First-principles data

[LAK] Ir3Sn in Pm-3m: density of states within about 0.4 eV of the Fermi level = 0.923 states/eV per atom